Calculated properties

At the DFT (PBEsol) level, SnS2 (Fd-3m) shows a volume of 23.1 Å³/atom.

According to r2SCAN meta-GGA, MnFeAl (P4/nmm) (remark: doubtful) has a volume of 13.3 Å³/atom.

According to MACE-MPA-0 (machine-learned potential), Sn3C5 (P-43m) has a volume of 13.3 Å³/atom.

At the PET-OMat-S (machine-learned potential) level, Cu2CaSiTe4 (Fmm2) shows a volume of 30.1 Å³/atom.